Calculated properties

Compound  Space group  Theory  Magnetic moment per atom [μ_B/atom]
Ru2Be2Si  I4/mmm  DFT (r2SCAN)  0.00